First-principles data

formula  space group  method  ⟨q_Bader⟩(Rb) [e]  ⟨q_Bader⟩(Bi) [e]  ⟨q_Bader⟩(Ge) [e]  ⟨q_Bader⟩(O) [e]
RbBiGeO₄  P2₁/m  r²SCAN  0.88  1.91  2.38  -1.29